Ti6SnBi (Pm-3), treated as non-magnetic by GGA-PBE → mass density 6.94 g/cc, crystal binding energy relative to isolated atoms 4.88 eV/atom, density of states at the Fermi level 1.91 per eV per atom
BaLaFe2O6 (P4/mmm) by r2SCAN+U → mass density 6.59 g/cc, E_compound − E_competing phases 1 meV atom⁻¹, density of states at the Fermi level 0.10 per eV per atom
ferroelectric LiTaO3 by r²SCAN → mass density 7.45 g/cc, E_compound − E_competing phases -38 meV atom⁻¹, crystal binding energy relative to isolated atoms 6.53 eV/atom; vs experiment: density 7450 kg/m³, or 7.45 g/cm³ (single crystal, trigonal 3m)
Ca2MnSbO6 (P-1) by r²SCAN → mass density 5.01 g/cc, E_compound − E_competing phases 3 meV atom⁻¹, crystal binding energy relative to isolated atoms 5.19 eV/atom